Computed values

Calculations on Be(0001) on MgF2(101) (rutile structure) with r²SCAN+rVV10 yield an interfacial separation of 2.35 angstrom.
With r²SCAN+rVV10 with HSE06 band edges, we obtain for P63/m Si3N4(10-10) on R-3m Bi2GeTe4(0001) a VBO (Si$_3$N$_4$ − Bi$_2$GeTe$_4$) of -1.56 eV.
Calculations on Cmcm NiB(010) on I-4 ZnGa2S4(100) with r²SCAN+rVV10 yield a shortest distance across the interface of 1.92 angstrom and an interfacial dipole energy of -0.83 eV.
With r²SCAN+rVV10 with HSE06 band edges, we obtain for BeS(110) on TlBr(110) a VBO (BeS − TlBr) of -0.16 eV and a CBO (BeS − TlBr) of 2.07 eV.
With r²SCAN, we obtain for the Pd$_2$As–ZnO(10-10) interface an interface energy per unit area of 1.37 J/m².
Calculations on WN(0001)/SrPd$_2$(111) with r²SCAN+rVV10 yield a work of separation of 3.18 J/m², a shortest distance across the interface of 2.37 angstrom and a ΔΦ (WN relative to SrPd$_2$) of 4.41 eV.
Calculations on the ZrSi$_2$–Si(001) interface, with Se segregated at the interface with r²SCAN yield an interface energy per unit area of 0.82 J/m².
Calculations on sulfur occupying Ge or Si lattice sites at the interface of Si$_{0.5}$Ge$_{0.5}$ on (111)-oriented silicon (0.65 × 10¹⁴ atoms per square centimeter) with r²SCAN (remark: the alloy is an ordered stand-in) yield an E$_{seg}$ (from bulk Si) of 0.01 eV and an E(solute at interface) − E(solute in bulk Si$_{0.5}$Ge$_{0.5}$) of -0.16 eV.